Calculations on Cs₂KMn(CN)₆ (P2₁/c) with r²SCAN yield a magnetisation of 0.066 T.

Calculations on Ni3Cu3Al2 (Pmmm) with r²SCAN yield a plasma frequency of 4.61 eV, a rms Fermi velocity of 5.55 ×10⁵ m/s, a resistivity times mean free path of 14.0 ×10⁻¹⁶ Ω m², a lowest plasma frequency of 3.59 eV, a highest plasma frequency of 5.19 eV and a resistivity times mean free path along best axis of 11.3 ×10⁻¹⁶ Ω m².

Calculations on RaYbF₅ (C2/c) with r²SCAN yield an other spins edge below the valence band top of 0.99 eV and an other spins edge above the conduction band bottom of 5.14 eV.

Calculations on Nb4CuC2S (P-6m2) with r²SCAN yield an interband ε2 (3 eV) of 17 and an interband ε2 (5 eV) of 11.

With r²SCAN, we obtain for ThMgGe₂ (I4/mmm) an interband ε2 (3 eV) of 20 and an interband ε2 (5 eV) of 9.2.

Calculations on Sr8P5Br (I-4) with HSE06 yield a calculated band gap of 2.24 eV.

With r²SCAN, we obtain for Sr₃Ag₄Al₄ (I4̄3m) a wavelength (dip in reflectance) of 400 nm and a reflectance (dip in reflectance) of 47 %.

Calculations on Mg₁₆IrAl₁₂ (Cm) with r²SCAN yield a plasma frequency of 3.34 eV, a rms Fermi velocity of 4.90 ×10⁵ m/s, a resistivity times mean free path of 23.2 ×10⁻¹⁶ Ω m², a lowest plasma frequency of 3.20 eV, a highest plasma frequency of 3.45 eV and a resistivity times mean free path along best axis of 21.6 ×10⁻¹⁶ Ω m².

With r²SCAN, we obtain for Sr₂Pd₃O₈ (C2/m) a gap slope with pressure of 7.2 meV/GPa, a calculated gap slope with log volume of -0.86 eV, a calculated least direct gap slope with log volume of -0.97 eV and a hydrostatic bulk modulus of 120 GPa.

Calculations on HfZr2Ir2In3 (Amm2) with r²SCAN yield a states at the Fermi level per eV per atom of its element (Hf 5d) of 0.30, a states at the Fermi level per eV per atom of its element (Zr 4d) of 0.37, a states at the Fermi level per eV per atom of its element (Ir 5d) of 0.38, a states at the Fermi level per eV per atom of its element (In 5s) of 0.021 and a states at the Fermi level per eV per atom of its element (In 5p) of 0.16.

Calculations on FeCo₂Ir (P4/mmm) with r²SCAN yield a reflectance (450 nm) of 61 %, a reflectance (550 nm) of 64 %, a reflectance (633 nm) of 66 % and a reflectance (650 nm) of 66 %.

Calculations on Remeika phase Yb₃Co₄Ge₁₃ with r²SCAN yield an electrons per atom (filled shells, Ge 4s) of 1.4, a band centre from the Fermi level (filled shells, Ge 4s) of -8.42 eV, an electrons per atom (filled shells, Ge 4p) of 2.6 and a band centre from the Fermi level (filled shells, Ge 4p) of -3.64 eV.

With r²SCAN, we obtain for Ra₂EuWO₆ (Fm3̄m) an interband ε2 (0.5 eV) of 10, an interband ε2 (0.75 eV) of 5.3, an interband ε2 (1 eV) of 4.4, an interband ε2 (1.25 eV) of 5.6, an interband ε2 (1.5 eV) of 0.34 and an interband ε2 (2 eV) of 0.00.

Calculations on Sc5Ru4Rh (P4/mmm) with r²SCAN yield a mean Bader basin volume (Sc) of 10.0 Å³, a mean Bader basin volume (Ru) of 22.6 Å³ and a mean Bader basin volume (Rh) of 22.7 Å³.

Calculations on PdIrO₄ (P2/m) with r²SCAN yield a plasma frequency of 1.70 eV, a rms Fermi velocity of 2.66 ×10⁵ m/s, a resistivity times mean free path of 50.3 ×10⁻¹⁶ Ω m², a lowest plasma frequency of 0.59 eV, a highest plasma frequency of 2.22 eV and a resistivity times mean free path along best axis of 32.3 ×10⁻¹⁶ Ω m².

Calculations on V₂Co₂Rh (P4/mbm) with r²SCAN yield a states at the Fermi level of 0.66 per eV per atom.